Computed values

At the r²SCAN+rVV10 level, the reaction Si-CH3 + HF → Si-F + CH4 of one molecule with one Si-CH3 bond in amorphous SiCN:H with a hydrogen content of 39 at.% (simulation cell Si36N22C28H54) (at one 1.86 Å bond picked as typical, with the attacked Si bonded to 3 N and 1 C, and the leaving C to 3 H and 1 Si at angles of 109°, 112° and 113° to the bond, with the molecule beside it, before it reacts) (remark: the glass is a bond-switching model) shows a distance of the departing carbon atom from the attacked silicon atom of 1.86 Å, a Si–F_mol distance at the attacked Si of 3.61 Å, a distance between the F of the molecule and the transferred H of 0.99 Å and a leaving C–transferred H separation of 3.62 Å.